Simulation summary

SiO₂/4H-SiC(11̄00) interface, Si atom (bonded to 3 O at 1.66 to 1.71 Å and 1 Si at 2.48 Å; 1.3 Å from the defect's centre; 5.4 Å into the amorphous SiO2 from the interface) at an O vacancy (charge 0; 5.4 Å into the amorphous SiO2 from the interface) in a stack by HSE06 ΔSCF (remark: atoms' shifts narrowly missed their lab check; one small model of the interface; the frozen core made Si's shifts 12% too large in test molecules) -> Si 2p core-level shift (CLS) referenced to the same atom in the defect-free cell -0.74 eV